First-principles data

crystal & symmetry & theory & result \\
\hline
tetragonal calcium platinum copper arsenide Ca₂Pt₃CuAs₄ & No. 115 & DFT-r2SCAN & average Ca Bader charge 1.47 e; average Pt Bader charge -0.83 e; average Cu Bader charge 0.18 e; average As Bader charge -0.16 e \\
rhombohedral intermetallic Ba₂Ni₂Ga & No. 166 & r²SCAN+rVV10 & plasma frequency 3.54 eV; vF,rms 4.23 ×10⁵ m/s; ρ0λ product 18.4 ×10⁻¹⁶ Ω m²; minimum plasma frequency 1.91 eV; maximum Drude plasma frequency 4.12 eV; best-axis ρλ 14.3 ×10⁻¹⁶ Ω m² \\
Ba8Rh3Se & R-3m & r²SCAN+rVV10 & number of electrons in occupied 5p states per Ba atom 6.0; EF-referenced center of mass of the occupied Ba 5p partial DOS -13.99 eV; number of electrons in occupied 4d states per Rh atom 9.1; EF-referenced center of mass of the occupied Rh 4d partial DOS -1.70 eV; number of electrons in occupied 4p states per Se atom 5.4; EF-referenced center of mass of the occupied Se 4p partial DOS -3.45 eV \\
RbLi2Be2F7 & P21/c & r²SCAN with spin–orbit coupling & r2SCAN Eg w/ SOC 8.31 eV \\